When spinel ZnFe<sub>2</sub>O<sub>4</sub> (Fd-3m) is calculated with AM05, the Fe spin moment is 0.90 μB and the O spin moment is 0.01 μB. As measured, it has an ordered moment of 4 μB (spinel, for Fe, extrapolated to 0 K).